According to RPBE ΔSCF on r2SCAN+rVV10 geometries, a C atom (in C14H17Ru; bonded to H and 2 C, and to Ir of the surface; one of 2 alike) of reacted Ru(EtCp)2 (split into C14H17Ru (on Ir) and H (on Ir)) on bare (111)-oriented iridium surface (coverage 0.98 × 10¹⁴ cm⁻²) (remark: not checked against measurements; other products may be lower) has a core-level C 1s binding-energy shift (relative to C bonded to H, 2 C and Ru in gaseous Ru(EtCp)2, a mean over 8 such atoms, after adding the adsorbate-free surface's work function) of -0.26 eV.

According to PBEsol ΔSCF on r2SCAN+rVV10 geometries, a C atom (in C8H17FeN2; bonded to H, N and 2 C; one of 2 alike) of the adsorbed product of the step O-H* + Fe(iPr-amd)2 → O-Fe(iPr-amd)* + HiPr-amd (iPr-amd = N,N'-diisopropylacetamidinato) on hydroxylated α-cristobalite SiO<sub>2</sub>(101) (single silanols, 4.9 OH/nm²) (coverage 0.61 × 10¹⁴ cm⁻²) (remark: not checked against measurements; the product may have lower forms; less sure, as electrons probably drifted into a level that the hole pulls down) has a core-level C 1s binding-energy shift (relative to C bonded to 4 H in gaseous CH4) of 0.14 eV.